DFT results

According to DFT-PBEsol, Cs$_{2}$Ta$_{2}$Se$_{3}$S$_{3}$ (space group #156) (1 + 1 superlattice) (remark: doubtful: the gap is so narrow that the bands may be crossed or inverted) has a calculated E$_{g}$ of 0.02 eV.

According to DFT-PBE, TaMoAs$_{2}$ (space group #11) has a volume per atom of 17.2 A^3/atom.

According to HSE06@PBE, a sheet of MoTe2 (two layers, parallel, Te over Te) (remark: doubtful: the step to a band edge, which was taken from another method's bands, may not hold here) has a calculated minimum direct energy gap of 1.705 eV.

At the PBEsol+D3(BJ) level, a sheet of Sb2SSeTe (remark: doubtful) shows an ionisation energy of 5.81 eV.

According to DFT-r2SCAN, MnCuCdAl (space group #99) has an average DOS within approximately ±0.4 eV of the Fermi level of 0.384 states/eV per atom, a spin polarisation in the vicinity of the Fermi level of -20.60 % and a largest on-site spin moment of 3.197 μ_B.

According to optB86b-vdW, a sheet of HfSTe has a workfunction of 4.76 eV.

At the DFT-PBE level, TiGaAl$_{2}$Sb$_{2}$As$_{2}$ (space group #25) (4 + 4 superlattice) shows a volume per atom of 27.2 A^3/atom.

According to PET-OMAD-S (machine-learned potential), HfMoCN (space group #156) (1 + 1 superlattice) has a formation energy from the elements of -0.61 eV per atom.

According to DFT-PBEsol, a two-dimensional structure of SnS$_{2}$ has a calculated E$_{g}$ of 1.50 eV.

At the PET-MAD-S 1.6+D3(BJ) (machine-learned potential) level, a two-dimensional structure of CdF$_{2}$ (two layers, parallel, F over a deeper F) shows an adhesion energy between the two layers of 0.282 J m-2.

At the MACE-MPA-0 (machine-learned potential) level, Hg$_{2}$PbGeO$_{6}$ (space group #148) (1 + 1 superlattice) shows a formation energy from the elements of -0.92 eV per atom.

According to MACE-MPA-0 (machine-learned potential), Hf$_{3}$Ta$_{3}$Ti$_{2}$ (space group #51) (2 + 2 superlattice) has a formation energy from the elements of 0.12 eV per atom.

According to DFT-PBE, HfZrN$_{2}$ (space group #12) has a mean interatomic distance between hafnium and its 6 nearest neighbouring atoms of 2.269 Å.

According to PBE+D3(BJ), a two-dimensional structure of ScSbSe$_{2}$Te (two layers, parallel, Te over a deeper Se) has an adhesion energy between the two layers of 0.427 J m-2.

According to PBE+D3(BJ), a two-dimensional structure of PtTe$_{2}$ (two layers, turned 180°, Te over Te) has a length of lattice vector a of 3.972 Å, an average nearest-neighbor distance of 2.690 Å, a vertical distance between the top and bottom atoms of 9.531 Å and a spacing d between monolayer centers in the bilayer of 6.716 Å.

At the HSE06@PBE level, InGaAl2P4 (space group P-4m2) (3 + 3 superlattice) shows a calculated E$_{g}$ of 2.20 eV.

According to DFT-PBEsol, IrPd (space group #59) (2 + 2 superlattice) has a mean interatomic distance between iridium and its 12 nearest neighbouring atoms of 2.711 Å.

At the DFT-PBEsol level, vacancy-ordered double perovskite Rb$_{2}$SnCl$_{6}$ shows a length of lattice vector a of 10.10 Å, a calculated density of 3.243 g/cm^3, an average nearest-neighbor distance of 2.696 Å and a mean interatomic distance between rubidium and its 12 nearest neighbouring atoms of 3.570 Å. Experiment gives it a = 10.096 Å (K2PtCl6 type).

According to DFT (LDA), FeCo$_{2}$Ni (space group #123) has a volume per atom of 10.3 A^3/atom.

According to DFT (LDA), Si2CGe (space group Pmn21) has an average DOS within approximately ±0.4 eV of the Fermi level of 0.048 states/eV per atom.

According to DFT (LDA), a two-dimensional structure of GaSe has an EA of 4.14 eV.

According to DFT-PBE, CsRbCa$_{2}$Y$_{2}$Te$_{6}$ (space group #38) (1 + 1 superlattice) has a hole conductivity effective mass (directional harmonic mean) of 0.946 mₑ.

At the PBE+D3(BJ) level, a two-dimensional structure of PtSeTe (two layers, turned 180°, Te over Se) shows an adhesion energy between the two layers of 0.287 J m-2.

According to CHGNet 0.3.0 (machine-learned potential), IrPt (space group #187) (1 + 1 superlattice) has a volume per atom of 15.1 A^3/atom.